Calculated properties

Formula; System; Functional; Remark; Energy of the transition state relative to the gas-phase reactant [eV]
elementary step CH₃OH* → CH₃O* + H* on EtCp-covered Ir(111) (1.9 EtCp nm⁻²); periodic surface cell of 1.61 square nanometres; optB88-vdW//rev-vdW-DF2; "the same calculation in rev-vdW-DF2 missed its lab check on clean surfaces' barriers; any barrier to entering the layer is left out"; 0.02
the reaction CH3CH(CH3)OH* → CH3C(CH3)OH* + H* on Mo(110) precovered with 2.3 (Cp) per nm²; 1.75 nm² cell; r2SCAN+rVV10//rev-vdW-DF2; "the same calculation in rev-vdW-DF2 missed its lab check on clean surfaces' barriers; any barrier to entering the layer is left out"; 0.07